Calculations on C14 ScRu2 with DFT-r2SCAN yield an a-axis thermal pressure coefficient at room temperature of 5.8 MPa/K, a thermal pressure coefficient along the b axis at room temperature of 5.8 MPa/K and a thermal pressure coefficient along the c axis at room temperature of 3.3 MPa/K.